{"formula": "scandium indium yttrium nitride ScInY₂N₄", "sg": "C2/m", "xc": "HLE17", "orientationally averaged effective hole mass (harmonic average) [m0]": 0.712}